Simulation summary

HSE06 run on GdCrRuO₆ [Cc, #9] finished: calculated band gap Eg = 2.18 eV
HSE06 run on Ag2MnInSe4 [I-4] finished: calculated band gap Eg = 0.00 eV
HSE06 run on Cs₃Rb₂Br₅ [C2/m, #12] finished: calculated band gap Eg = 5.53 eV
HSE06 run on RbTl₂PuI₆ [R3, #146] finished: calculated band gap Eg = 2.52 eV